Computed values

compound  method  result
monoclinic Ga2O3(100)/trigonal Te(10-10) stack  r2SCAN+rVV10  interface separation energy 0.333 J/m^2; shortest interatomic distance across the interface 3.13 angstrom; interfacial dipole shift -0.0714 eV
orthorhombic Cu3Sn(100)/hexagonal Dy(0001) stack  r2SCAN+rVV10  interface separation energy 2.72 J/m^2; shortest interatomic distance across the interface 2.78 angstrom; contact potential difference Φ(Cu3Sn) − Φ(Dy) 1.41 eV